First-principles data

Compound	Space group	Case	Method	Remark	Result
monoclinic TaMoCuAl8	Cm	neutral aluminum vacancy (next to 8 Al, 1 Mo and 3 Ta), 33-atom cell, μi = μi(pure element)	DFT (LDA)	doubtful: it includes the strain energy of another functional's geometry	energy of formation 2.46 eV
tetragonal BaCuSF	P4/nmm	-	DFT (PBEsol)	-	average volume per atom 18.2 Å³/atom
monoclinic WB	C2/c	chlorine-for-boron substitution, sublattice concentration 1/14	r²SCAN+SOC	doubtful: it includes the strain energy of another functional's geometry	substitution energy 7.03 eV
Y3PSe2	P-3m1	-	rMS-RPBEl	-	average DOS within approximately ±0.2 eV of the Fermi level 0.381 states/eV per atom